- AsFe₂Mn₄Pb [P4̄m2]: GGA-PBEsol (remark: doubtful) density 10.27 g/cm³, mean distance to the nearest neighbour 2.478 Å, lattice constant a 4.054 Å, lattice constant c 6.034 Å, mean distance from the As site to its 8 nearest neighbours 2.431 Å